Calculated properties

r²SCAN predicts that Cs$_{2}$KP (F$\bar{4}$3m) has a density ρ of 3.69 g/cm3, a decomposition energy (negative if stable) of 52 meV/atom and an E$_{coh}$ per atom of 1.67 eV/atom.

r²SCAN gives Be2MnO3 (Cc) a density ρ of 3.94 g/cm3 and a decomposition energy (negative if stable) of 100 meV/atom.

r2SCAN+rVV10 predicts that KOH·4H$_{2}$O (Cmm2) has a density ρ of 1.87 g/cm3, a decomposition energy (negative if stable) of 23 meV/atom and an E$_{coh}$ per atom of 3.57 eV/atom.

PBE+D3 gives C2NS2Cl3 (P-1) a density ρ of 2.12 g/cm3.